crystal & space group & system & theory & surface energy per unit area [J m⁻²] \\
\hline
Al₂MgGeN₄(110) surface & Pmn2₁, orthorhombic & - & r²SCAN & 2.06 \\
CoFe₇(411) surface & Im-3m, cubic & - & r²SCAN & 2.67 \\
Ga₆Cr₂Zr₃(010) surface & Pmmn, orthorhombic & - & PBEsol & 1.84 \\
Al₁₂FeMn(111) surface & Amm2, orthorhombic & - & r²SCAN & 1.22 \\
L12 PtCo₃(221) surface & - & - & r²SCAN & 2.27 \\
pyrochlore La2Hf2O7 & Fd-3m & (331) surface & r²SCAN & 1.33 \\
Ir₃Fe₅(112) surface & Cmmm, orthorhombic & - & r²SCAN & 2.62 \\
InGeTe3 & P-31m & (10-12) surface & r²SCAN+rVV10 & 0.28 \\
Ba3ZnO4 & Pnma & (111) surface & r²SCAN & 0.54 \\
NbMgSc(001) surface & P4/nmm, tetragonal & - & r²SCAN & 0.84 \\
LaCrTeO6 & P-31c & (10-10) surface & r²SCAN & 1.29 \\
CaBaTe₄(212) surface & P4/nbm, tetragonal & - & r²SCAN & 0.41 \\